Simulation summary

Sr2ZrTaO6 (Fm-3m) | r2SCAN | mean density of states in a window of roughly ±0.2 eV centred on E<sub>F</sub>: 0.197 states/eV per atom
Co5Ru4 (I4/mmm) | PBEsol | mean density of states in a window of roughly ±0.2 eV centred on E<sub>F</sub>: 1.243 states/eV per atom | spin polarisation near the Fermi level: -6.35 % | largest local spin magnetic moment μ<sub>spin</sub>: 0.352 μ_B
Al<sub>2</sub>Ga<sub>2</sub>N<sub>3</sub>P (#160), -0.5% biaxial strain in the (0001) plane | SG4 | mean density of states in a window of roughly ±0.2 eV centred on E<sub>F</sub>: 0.106 states/eV per atom
Ag2CeN2 (No. 164) | r2SCAN+D3(BJ) | mean density of states in a window of roughly ±0.2 eV centred on E<sub>F</sub>: 0.103 states/eV per atom
GeSiC (#119), +3% biaxial strain in the (001) plane | vdW-DF-C09 | mean density of states in a window of roughly ±0.2 eV centred on E<sub>F</sub>: 0.067 states/eV per atom
ZnNi<sub>2</sub>PdY<sub>4</sub> (#166) | PBEsol | mean density of states in a window of roughly ±0.2 eV centred on E<sub>F</sub>: 0.728 states/eV per atom | shear modulus (VRH average): 33.27 GPa | Hill-averaged Young's modulus: 88.60 GPa | C11: 133.1 GPa | C12: 65.62 GPa | C13: 64.96 GPa
LaMg<sub>5</sub> (#123) | HSE06 | mean density of states in a window of roughly ±0.2 eV centred on E<sub>F</sub>: 0.370 states/eV per atom
Mo3Pt3Co2 (Pmm2), +4.5% shear strain between [001] and [100] | PBEsol | mean density of states in a window of roughly ±0.2 eV centred on E<sub>F</sub>: 0.993 states/eV per atom | spin polarisation near the Fermi level: -20.29 % | largest local spin magnetic moment μ<sub>spin</sub>: 1.399 μ_B | strain-induced change in total energy: 9.959 meV per atom | shear stress σ<sub>s</sub>: 5.064 GPa
BeCu3O4 (P-43m) | N12 | mean density of states in a window of roughly ±0.2 eV centred on E<sub>F</sub>: 0.692 states/eV per atom
MoTi<sub>3</sub> (#63) | r2SCAN (remark: doubtful: the average over energy may be far from the value at the Fermi level itself, and can even change the other way) | mean density of states in a window of roughly ±0.2 eV centred on E<sub>F</sub>: 1.316 states/eV per atom
Pt<sub>4</sub>ScBa<sub>3</sub> (#123) | r2SCAN | mean density of states in a window of roughly ±0.2 eV centred on E<sub>F</sub>: 0.283 states/eV per atom | shear modulus (VRH average): 20.88 GPa | Hill-averaged Young's modulus: 56.56 GPa | C11: 103.7 GPa | C12: 41.06 GPa | C13: 42.29 GPa
W<sub>2</sub>Ta<sub>3</sub>CN<sub>4</sub> (#156) | r2SCAN+SOC | mean density of states in a window of roughly ±0.2 eV centred on E<sub>F</sub>: 0.212 states/eV per atom
rutile vanadium dioxide (#136), +3.6% shear strain between [110] and [001] | PBEsol | mean density of states in a window of roughly ±0.2 eV centred on E<sub>F</sub>: 0.508 states/eV per atom | spin polarisation near the Fermi level: 82.75 % | largest local spin magnetic moment μ<sub>spin</sub>: 1.020 μ_B | strain-induced change in total energy: 5.253 meV per atom | shear stress σ<sub>s</sub>: 4.814 GPa
BaZn2Si (P63/mmc), on the lattice of BaLi2Si | vdW-DF3-opt2 | mean density of states in a window of roughly ±0.2 eV centred on E<sub>F</sub>: 0.416 states/eV per atom
AuSrGe<sub>2</sub> (#63), +1% biaxial strain in the (001) plane | r2SCAN | mean density of states in a window of roughly ±0.2 eV centred on E<sub>F</sub>: 0.342 states/eV per atom | strain-induced change in total energy: 0.518 meV per atom | avg. in-plane stress (+ = tension): 0.516 GPa
Mn<sub>3</sub>CoFe<sub>2</sub> (#10), on the lattice of Fe2CoPt3 | optPBE-vdW | mean density of states in a window of roughly ±0.2 eV centred on E<sub>F</sub>: 1.388 states/eV per atom | spin polarisation near the Fermi level: -45.81 % | largest local spin magnetic moment μ<sub>spin</sub>: 3.444 μ_B